Simulation summary

Q: What does DD-RSH-CAM give for an interstitial palladium atom in Al2MgO4 spinel (space group Fd-3m, no. 227) (remark: a lower state may be missing; less sure for a partly filled d or f shell; the host's gap may be too wide; this method missed its lab check)?
A: The (3+/2+) charge transition level above the VBM is 2.62 eV, the (3+/2+) charge transition level below the CBM is 6.61 eV, the (2+/+) charge transition level above the VBM is 4.31 eV, the (2+/+) charge transition level below the CBM is 4.92 eV, the (+/0) charge transition level above the VBM is 5.83 eV and the (+/0) charge transition level below the CBM is 3.40 eV.

Task: estimate the HSE06 result for a sodium-for-magnesium substitution in magnesium cadmium telluride Mg3CdTe4 (space group P-43m, no. 215) (ordered phase of the alloy) (remark: spin-orbit coupling matters here, and is left out; a lower state may be missing; the host's gap may be too narrow; not checked against measurements).
Answer: (+/−) charge transition level above the VBM 0.38 eV and (+/−) charge transition level below the CBM 2.37 eV

Q: What does r²SCAN with HSE06 band edges give for a nickel-for-indium substitution in indium aluminum phosphide InAlP2 (space group P-4m2, no. 115) (remark: less sure for a partly filled d or f shell; this method missed its lab check)?
A: The (0/−) charge transition level above the VBM is 0.76 eV, the (0/−) charge transition level below the CBM is 1.50 eV, the (−/2−) charge transition level above the VBM is 1.86 eV and the (−/2−) charge transition level below the CBM is 0.40 eV.

Q: What does DD-r²SCAN give for a vanadium-for-gallium substitution in gallium antimonide GaSb (lowest-energy configuration for each charge state) (remark: not checked against measurements)?
A: The (0/−) charge transition level above the VBM is 0.62 eV, the rate of change with pressure of ET − EV for the (0/-1) level is 9 meV/GPa and the pressure coefficient of EC − ε(0/-1) is 136 meV/GPa.

Q: What does G₀W₀@r²SCAN + r²SCAN relaxation energies give for a bromine-for-oxygen substitution in hafnium zirconium oxide HfZrO4 (space group P-1, no. 2) (ordered alloy, host site 2i (neighbors: 1 × Hf, 2 × Zr, 1 × O, ⟨d⟩ = 2.20 Å)) (remark: the host's gap may be too narrow; not converged with the cell's size; not checked against measurements)?
A: The (3+/+) charge transition level above the VBM is 0.83 eV.

Q: What does DD-r²SCAN give for a silicon-for-hafnium substitution in hafnium oxide HfO2 (space group Pca21, no. 29) (total spin moment of 1 μB in the -1 charge state and 0 μB in the -2 charge state)?
A: The (−/2−) charge transition level above the VBM is 5.67 eV and the (−/2−) charge transition level below the CBM is 1.21 eV.

Q: What does DD-RSH-CAM give for Rh on Ca's site in CaF2 (space group Fm-3m) (remark: less sure for a partly filled d or f shell; a charge may not be stable; an unsure finite-size correction; the host's gap may be too wide)?
A: The (4−/5−) charge transition level above the VBM is 13.22 eV and the (4−/5−) charge transition level below the CBM is 0.12 eV.

Task: estimate the r²SCAN result for C on O's site next to interstitial Li in α-quartz SiO2 (space group P3221) (net spin 0 μB at charge +3 and 1 μB at charge +2) (remark: the same atoms are lower as another defect; one charge is never the lowest (negative U); the pair isn't bound at some charges; an unsure charge correction; this method missed its lab check).
Answer: (3+/2+) charge transition level above the VBM 0.58 eV and (3+/2+) charge transition level below the CBM 6.03 eV